First-principles data

| formula | space group | theory | result |
|---|---|---|---|
| Zr₂Mo₂C₃ | #166 | derived from r2SCAN and from the RPA on formation and cohesion (on r2SCAN's orbitals) | shift in formation energy E_f on going from DFT to RPA -0.023 eV atom⁻¹ |
| Mn₃Nb₆O₁₁ | #164 | r2SCAN+U | bulk modulus K 195 GPa |